{"formula": "reaction step from WBr₅* and AlH₂* to WBr₄* and AlH₂Br* on the W(110) facet", "xc": "harmonic transition-state theory on RPBE//rev-vdW-DF2", "remark": "the path may rise further; a much lower path may exist; only an estimate, as no saddle converged; further bonds break past the saddle", "log₁₀(k1/s⁻¹), forward step, per site with θ = 1 for each adsorbed reactant, T = 200 °C": -21.0, "log₁₀(k1/s⁻¹), forward step, per site with θ = 1 for each adsorbed reactant, T = 300 °C": -15.0, "log₁₀(k1/s⁻¹), forward step, per site with θ = 1 for each adsorbed reactant, T = 400 °C": -10.9, "log10 of the reverse rate coefficient in s⁻¹ per surface site at 300 °C, for unit coverages of the reacting species": -24.9}
{"formula": "surface reaction CH₂C(O)O* + O* ⟶ CHC(O)O* + OH* on the Rh(100) slab", "xc": "harmonic transition-state theory on RPBE//rev-vdW-DF2", "log₁₀(k1/s⁻¹), forward step, per site with θ = 1 for each adsorbed reactant, T = 200 °C": 0.0, "log₁₀(k1/s⁻¹), forward step, per site with θ = 1 for each adsorbed reactant, T = 300 °C": 2.2, "log₁₀(k1/s⁻¹), forward step, per site with θ = 1 for each adsorbed reactant, T = 400 °C": 3.7, "log10 of the reverse rate coefficient in s⁻¹ per surface site at 300 °C, for unit coverages of the reacting species": 0.9}
{"formula": "WO₂Cl₂* → WO₂Cl* + Cl* on Si-terminated tetragonal WSi₂(112) with 8.0 Cl/nm² preadsorbed", "case": "surface cell area 1.24 nm²", "xc": "harmonic transition-state theory on rev-vdW-DF2", "remark": "this method missed its lab check on clean surfaces' barriers; the surface itself rearranges; the layer rearranges into a higher form than its reference, and a lower one may exist; an adsorbed state may be short-lived; the layer has a lower arrangement that the search missed; the saddle has no imaginary mode on a rigid slab; may include a further rebuilding of the surface; may be too fast, as any rise to the separated fragments isn't counted", "log10 of the forward rate constant in s⁻¹ at 200 °C": 11.0, "log10 of the forward rate constant in s⁻¹ at 300 °C": 11.2, "log10 of the forward rate constant in s⁻¹ at 400 °C": 11.4}
{"formula": "the reaction Al(EtCp)* → Al* + (EtCp)* on Al/Ru-terminated RuAl(110)", "xc": "harmonic transition-state theory on r²SCAN+rVV10//rev-vdW-DF2", "remark": "the same calculation in rev-vdW-DF2 missed its lab check on barriers; the barrier may be too low, as DFT didn't follow the whole path; DFT didn't follow the whole path; the slab's lower magnetic state isn't used", "log10 of the forward rate constant in s⁻¹ at 200 °C": 5.5, "log10 of the forward rate constant in s⁻¹ at 300 °C": 6.7, "log10 of the forward rate constant in s⁻¹ at 400 °C": 7.6, "log10 of the reverse rate coefficient in s⁻¹ per surface site at 300 °C, for unit coverages of the reacting species": 4.8, "log10 of the probability of reaction per surface impingement from the gas at 300 °C": 0.0}
{"formula": "reaction of adsorbed Ni(tmeda)Cl₂ with adsorbed Al(C₂H₅)₂ to give adsorbed Ni(tmeda)Cl and adsorbed Al(C₂H₅)₂Cl on Al-terminated Ni₂Al₃(101̄1)", "case": "tmeda: tetramethylethylenediamine", "xc": "harmonic transition-state theory on RPBE//rev-vdW-DF2", "log₁₀(k1/s⁻¹), forward step, per site with θ = 1 for each adsorbed reactant, T = 200 °C": 2.6, "log₁₀(k1/s⁻¹), forward step, per site with θ = 1 for each adsorbed reactant, T = 300 °C": 4.2, "log₁₀(k1/s⁻¹), forward step, per site with θ = 1 for each adsorbed reactant, T = 400 °C": 5.4, "log10 of the reverse rate coefficient in s⁻¹ per surface site at 300 °C, for unit coverages of the reacting species": -2.1}
{"formula": "elementary step SiCl₃N(C(CH₃)(NCH₃))(CH₃)* → SiCl₃* + Me-amd* on CoSi₂(110) with mixed Co/Si termination", "case": "Me-amd: N,N'-dimethylacetamidinate", "xc": "harmonic transition-state theory on optB88-vdW//rev-vdW-DF2", "remark": "the same calculation in rev-vdW-DF2 missed its lab check on barriers; a lower, chelated state may have been missed; the saddle is mainly another motion than the bond's breaking", "log10 of the forward rate constant in s⁻¹ at 200 °C": 3.8, "log10 of the forward rate constant in s⁻¹ at 300 °C": 5.0, "log10 of the forward rate constant in s⁻¹ at 400 °C": 5.9}
{"formula": "reaction Ti(CH3)2Cp2* → Ti(CH2)(CH3)Cp2* + H* on Si-terminated C54-TiSi2(111) precovered with 17.6 Ti per nm²", "case": "surface cell area 1.82 nm²", "xc": "harmonic transition-state theory on RPBE//rev-vdW-DF2", "remark": "the program warned about an electronic state; it may split as it lands; may be too fast, as any rise to the separated fragments isn't counted", "log10 of the forward rate constant in s⁻¹ at 200 °C": 10.4, "log10 of the forward rate constant in s⁻¹ at 300 °C": 10.8, "log10 of the forward rate constant in s⁻¹ at 400 °C": 11.1}
{"formula": "surface decomposition of CH₃C(CH₃)NH* to CH₃C(CH₃)N* + H* on the Al termination of NiAl(100)", "xc": "harmonic transition-state theory on r²SCAN+rVV10//rev-vdW-DF2", "remark": "the same calculation in rev-vdW-DF2 missed its lab check on barriers", "log10 of the forward rate constant in s⁻¹ at 200 °C": -0.1, "log10 of the forward rate constant in s⁻¹ at 300 °C": 2.6, "log10 of the forward rate constant in s⁻¹ at 400 °C": 4.5, "log10 of the reverse rate coefficient in s⁻¹ per surface site at 300 °C, for unit coverages of the reacting species": -1.4, "log10 of the probability of reaction per surface impingement from the gas at 300 °C": 0.0}
{"formula": "Ta(CH₃OH)(CH₃O)₄(NH₂)* dissociation into Ta(CH₃O)₄(NH₂)* + CH₃OH* on the nitrogen-terminated (101̄1) surface of ε-TaN", "xc": "harmonic transition-state theory on r²SCAN+rVV10//rev-vdW-DF2", "remark": "the same calculation in rev-vdW-DF2 missed its lab check on barriers", "log10 of the forward rate constant in s⁻¹ at 200 °C": 8.9, "log10 of the forward rate constant in s⁻¹ at 300 °C": 9.4, "log10 of the forward rate constant in s⁻¹ at 400 °C": 9.8}
{"formula": "reaction Al(MeCp)(CH3)* → Al(MeCp)* + CH3* on Al-terminated D023-ZrAl3(110)", "xc": "harmonic transition-state theory on RPBE//rev-vdW-DF2", "log10 of the forward rate constant in s⁻¹ at 200 °C": 10.9, "log10 of the forward rate constant in s⁻¹ at 300 °C": 11.1, "log10 of the forward rate constant in s⁻¹ at 400 °C": 11.3, "log10 of the reverse rate coefficient in s⁻¹ per surface site at 300 °C, for unit coverages of the reacting species": 7.9}
{"formula": "reaction Cu(dmap)2* → Cu(dmap)* + dmap* on Al/Cu-terminated θ-CuAl2(101)", "case": "dmap: 1-dimethylamino-2-propoxide", "xc": "harmonic transition-state theory on rev-vdW-DF2", "remark": "this method missed its lab check on barriers; a bond is so stretched that an adsorbate may be little more than its pieces; it probably has a faster way to split", "log10 of the forward rate constant in s⁻¹ at 200 °C": 9.9, "log10 of the forward rate constant in s⁻¹ at 300 °C": 10.3, "log10 of the forward rate constant in s⁻¹ at 400 °C": 10.6}
{"formula": "CH₃CH₂OH(a) → CH₃CHOH(a) + H(a) on the Mo(110) surface with a preadsorbed oxygen density of 10.7 atoms/nm²", "case": "surface cell area 1.12 nm²", "xc": "harmonic transition-state theory on rev-vdW-DF2", "remark": "this method missed its lab check on clean surfaces' barriers; the layer has a lower arrangement that the search missed", "log10 of the forward rate constant in s⁻¹ at 200 °C": 0.8, "log10 of the forward rate constant in s⁻¹ at 300 °C": 2.7, "log10 of the forward rate constant in s⁻¹ at 400 °C": 4.1}
{"formula": "reaction Ir(MeCp)(cod)* → Ir(cyclo[C(CH2)CHCHCHCH])(cod)* + H* on Ir(211) precovered with 7.7 NH per nm²", "case": "1.82 nm² cell, cod: 1,5-cyclooctadiene", "xc": "harmonic transition-state theory on r²SCAN+rVV10//rev-vdW-DF2", "remark": "the same calculation in rev-vdW-DF2 missed its lab check on clean surfaces' barriers; may be too fast, as any rise to the separated fragments isn't counted", "log10 of the forward rate constant in s⁻¹ at 200 °C": -0.3, "log10 of the forward rate constant in s⁻¹ at 300 °C": 2.0, "log10 of the forward rate constant in s⁻¹ at 400 °C": 3.6, "log10 of the reactive sticking coefficient at 300 °C, neglecting site blocking by the layer": -5.2}
{"formula": "dissociation of adsorbed Ni(CH₂CHCH₂)₂ into adsorbed Ni(CH₂CHCH₂)(CH₂CHCH) and H on N(CH₃)₂-precovered Ni/Si-terminated NiSi(111) (2.6 N(CH₃)₂/nm²)", "case": "surface cell area 1.16 nm²", "xc": "harmonic transition-state theory on rev-vdW-DF2", "remark": "this method missed its lab check on clean surfaces' barriers; the layer rearranges into a higher form than its reference, and a lower one may exist; may be too fast, as any rise to the separated fragments isn't counted", "log10 of the forward rate constant in s⁻¹ at 200 °C": 5.6, "log10 of the forward rate constant in s⁻¹ at 300 °C": 6.7, "log10 of the forward rate constant in s⁻¹ at 400 °C": 7.5}
{"formula": "dissociation of adsorbed Rh(CH₂CHCH₂)(CO)₂ into adsorbed Rh(CH₂CHCH)(CO)₂ and H on CH₂CHCH₂-precovered Al/Rh-terminated RhAl(110) (2.0 CH₂CHCH₂/nm²)", "case": "surface cell area 1.01 nm²", "xc": "harmonic transition-state theory on r²SCAN+rVV10//rev-vdW-DF2", "remark": "the same calculation in rev-vdW-DF2 missed its lab check on clean surfaces' barriers; may be too fast, as any rise to the separated fragments isn't counted", "log10 of the forward rate constant in s⁻¹ at 200 °C": 4.7, "log10 of the forward rate constant in s⁻¹ at 300 °C": 6.2, "log10 of the forward rate constant in s⁻¹ at 400 °C": 7.3, "log10 of the reactive sticking coefficient at 300 °C, neglecting site blocking by the layer": 0.0}
{"formula": "the reaction CH2NH2* → CH2NH* + H* on Al/Cu-terminated η2-CuAl(001) (axes b < c < a)", "xc": "harmonic transition-state theory on optB88-vdW//rev-vdW-DF2", "remark": "the same calculation in rev-vdW-DF2 missed its lab check on barriers", "log10 of the forward rate constant in s⁻¹ at 200 °C": 3.7, "log10 of the forward rate constant in s⁻¹ at 300 °C": 5.4, "log10 of the forward rate constant in s⁻¹ at 400 °C": 6.6, "log10 of the reverse rate coefficient in s⁻¹ per surface site at 300 °C, for unit coverages of the reacting species": 4.6}
{"formula": "surface decomposition of SiF₃CH₃* to SiF₂CH₃* + F* on the Si termination of Mo₅Si₃(110)", "xc": "harmonic transition-state theory on r²SCAN+rVV10//rev-vdW-DF2", "remark": "the same calculation in rev-vdW-DF2 missed its lab check on barriers", "log10 of the forward rate constant in s⁻¹ at 200 °C": 1.1, "log10 of the forward rate constant in s⁻¹ at 300 °C": 2.9, "log10 of the forward rate constant in s⁻¹ at 400 °C": 4.2, "log10 of the reverse rate coefficient in s⁻¹ per surface site at 300 °C, for unit coverages of the reacting species": 2.2, "log10 of the probability of reaction per surface impingement from the gas at 300 °C": -9.8}
{"formula": "reaction AlH₃(N(CH₃)₃)* → AlH₃* + N(CH₃)₃* on Ru(0001) precovered with 13.8 Al per nm²", "case": "surface cell area 1.02 nm²", "xc": "harmonic transition-state theory on RPBE//rev-vdW-DF2", "remark": "an adsorbed state may be short-lived; the surface itself rearranges; no saddle, as the path falls straight to the products; may be too fast, as any rise to the separated fragments isn't counted", "log10 of the forward rate constant in s⁻¹ at 200 °C": 10.1}
{"formula": "reaction Ni(tmeda)* → Ni* + tmeda* on Si-terminated NiSi2(111) precovered with 5.2 Cl per nm²", "case": "1.15 nm² cell, tmeda: tetramethylethylenediamine", "xc": "harmonic transition-state theory on r²SCAN+rVV10//rev-vdW-DF2", "remark": "the same calculation in rev-vdW-DF2 missed its lab check on clean surfaces' barriers", "log10 of the forward rate constant in s⁻¹ at 200 °C": 4.8, "log10 of the forward rate constant in s⁻¹ at 300 °C": 6.4, "log10 of the forward rate constant in s⁻¹ at 400 °C": 7.5, "log10 of the reverse rate coefficient in s⁻¹ per surface site at 300 °C, for unit coverages of the reacting species": 7.9}
{"formula": "the reaction SiH3Cl* → SiH2Cl* + H* on Ni-terminated δ-Ni2Si(100) (axes b < a < c) precovered with 2.9 PF3 per nm²", "case": "1.05 nm² cell", "xc": "harmonic transition-state theory on rev-vdW-DF2", "remark": "this method missed its lab check on clean surfaces' barriers; an adsorbed state may be short-lived; it may split as it lands", "log10 of the forward rate constant in s⁻¹ at 200 °C": 13.0, "log10 of the forward rate constant in s⁻¹ at 300 °C": 13.1, "log10 of the forward rate constant in s⁻¹ at 400 °C": 13.1}
{"formula": "elementary step H₂* + F* → HF* + H* on HfN(100) with mixed Hf/N termination", "xc": "harmonic transition-state theory on RPBE//rev-vdW-DF2", "remark": "freeing the products takes more than this barrier; only an estimate, as no saddle converged; a reactant or product has no intact minimum", "log₁₀(k1/s⁻¹), forward step, per site with θ = 1 for each adsorbed reactant, T = 200 °C": -4.3, "log₁₀(k1/s⁻¹), forward step, per site with θ = 1 for each adsorbed reactant, T = 300 °C": -1.6, "log₁₀(k1/s⁻¹), forward step, per site with θ = 1 for each adsorbed reactant, T = 400 °C": 0.3}
{"formula": "SiH₃Cl* → SiH₂Cl* + H* on Co/Si-terminated CoSi(100) with 1.9 Cp/nm² preadsorbed", "case": "surface cell area 1.56 nm²", "xc": "harmonic transition-state theory on RPBE//rev-vdW-DF2", "remark": "it may split as it lands", "log10 of the forward rate constant in s⁻¹ at 200 °C": 9.7, "log10 of the forward rate constant in s⁻¹ at 300 °C": 10.4, "log10 of the forward rate constant in s⁻¹ at 400 °C": 10.9}
{"formula": "reaction Pt(CH3)2(CO)2* → Pt(CH3)(CO)2* + CH3* on Si-terminated PtSi(011) (axes b < a < c) precovered with 3.8 CH3 per nm²", "case": "surface cell area 1.58 nm²", "xc": "harmonic transition-state theory on optB88-vdW//rev-vdW-DF2", "remark": "the same calculation in rev-vdW-DF2 missed its lab check on clean surfaces' barriers; may be too fast, as any rise to the separated fragments isn't counted", "log10 of the forward rate constant in s⁻¹ at 200 °C": 8.2, "log10 of the forward rate constant in s⁻¹ at 300 °C": 9.0, "log10 of the forward rate constant in s⁻¹ at 400 °C": 9.5, "log10 of the reactive sticking coefficient at 300 °C, neglecting site blocking by the layer": 0.0}
{"formula": "Si₂H₆* → SiH₃SiH₂* + H* on O-precovered, Si-terminated Mo₃Si(110) (17.0 O/nm²)", "case": "surface cell area 1.35 nm²", "xc": "harmonic transition-state theory on RPBE//rev-vdW-DF2", "remark": "the surface itself rearranges; the layer rearranges into a lower form than its reference; it may split as it lands; the layer has a lower arrangement that the search missed; the barrier may be too high, as the path starts above the reactants' lowest state; counts from the reactant's rearranged layer; the top may be too high, as its layer is in a higher form than the reactant's; the search may have missed a lower arrangement of the layer; may include a further rebuilding of the surface; the reactant is unbound in this method, so this means little", "log10 of the forward rate constant in s⁻¹ at 200 °C": -34.2, "log10 of the forward rate constant in s⁻¹ at 300 °C": -26.1, "log10 of the forward rate constant in s⁻¹ at 400 °C": -20.3}
{"formula": "the reaction IrCl* → Ir* + Cl* on Al/Ir-terminated IrAl(110) precovered with 6.8 Al(CH3) per nm²", "case": "1.02 nm² cell", "xc": "harmonic transition-state theory on optB88-vdW//rev-vdW-DF2", "remark": "the same calculation in rev-vdW-DF2 missed its lab check on clean surfaces' barriers; only an estimate, as no saddle converged", "log10 of the forward rate constant in s⁻¹ at 200 °C": -7.3, "log10 of the forward rate constant in s⁻¹ at 300 °C": -3.8, "log10 of the forward rate constant in s⁻¹ at 400 °C": -1.3}